Computed values

| formula | system | method | E_f [eV] |
|---|---|---|---|
| alpha-Zr | neutral H_i defect, relative to the pure elements, supercell of 36 atoms | MACE-MPA-0 (machine-learned potential) | -0.57 |